{"formula": "bilayer GaS (parallel, AbbA BccB → AbbA CaaC sliding)", "case": "in-plane lattice strained +2% along both axes, site letters run upward, cations lowercase and anions uppercase", "xc": "HSE06-D3(BJ) on r2SCAN+rVV10 geometries", "remark": "not checked against measurements", "change in the electrostatic potential step (vacuum above minus below) [mV]": 2.4, "switchable 2D polarization (half the magnitude of the change in the vertical dipole per area) [pC/m]": 0.011}
{"formula": "a bilayer of MoSiGeN4 (N-Ge-N-Mo-N-Si-N from the bottom) on MoSiGeN4 (N-Si-N-Mo-N-Ge-N from the bottom) sliding from AbBcBbA BcCaCcB to AbBcBbA CaAbAaC stacking", "case": "sites lettered from the bottom, anions in capitals", "xc": "HSE06-D3(BJ) on r2SCAN+rVV10 geometries", "remark": "not checked against measurements", "change in the electrostatic potential step (vacuum above minus below) [mV]": -180.2, "switchable 2D polarization (half the magnitude of the change in the vertical dipole per area) [pC/m]": 0.798}
{"formula": "bilayer of GaSe-type GaInS2 (S-In-Ga-S from the bottom) on ZrS2 sliding from AbC AbbA to AbC BccB stacking", "case": "stacking listed bottom to top, anions in uppercase, layers strained to a common in-plane lattice constant", "xc": "HSE06-D3(BJ) on r2SCAN+rVV10 geometries", "remark": "not checked against measurements", "change in the electrostatic potential step (vacuum above minus below) [mV]": -8.7, "switchable 2D polarization (half the magnitude of the change in the vertical dipole per area) [pC/m]": 0.039}
{"formula": "bilayer of boron phosphide on MoSSe (Se-Mo-S from the bottom) sliding from AbA Bc to AbA Ca stacking", "case": "stacking listed bottom to top, anions in uppercase, layers strained to a common in-plane lattice constant", "xc": "r2SCAN+rVV10", "remark": "not checked against measurements; only one of the two stackings is stable, so it can't switch", "change in the electrostatic potential step (vacuum above minus below) [mV]": -9.0, "switchable 2D polarization (half the magnitude of the change in the vertical dipole per area) [pC/m]": 0.040}
{"formula": "a bilayer of GaSe-type Ga2SeTe (Se-Ga-Ga-Te from the bottom) on SnSe2 sliding from AbC AbbA to AbC BccB stacking", "case": "sites lettered from the bottom, anions in capitals, strained to a common lattice", "xc": "optB86b-vdW", "remark": "not checked against measurements; rough, as the gap is nearly or fully closed", "change in the electrostatic potential step (vacuum above minus below) [mV]": 38.0, "switchable 2D polarization (half the magnitude of the change in the vertical dipole per area) [pC/m]": 0.168}